{"formula": "MgHfRe₂Fe₂", "sg": "Pm, No. 6", "xc": "AM05", "mean density of states in a window of roughly ±0.4 eV centred on E_F [states/eV per atom]": 0.914, "degree of spin polarisation around E_F [%]": -4.44, "maximum local spin moment [μB]": 1.172}
{"formula": "YGa2", "sg": "P6/mmm", "case": "neutral Ga-on-Y antisite, 24-atom cell", "xc": "PBEsol", "mean density of states in a window of roughly ±0.4 eV centred on E_F [states/eV per atom]": 0.452}